1. anti-CdI2-type Ti₂O (P-3m1): r2SCAN+rVV10 volume 12.0 Å³ per atom
2. Zr₄CuAl (I422): r2SCAN volume 19.9 Å³ per atom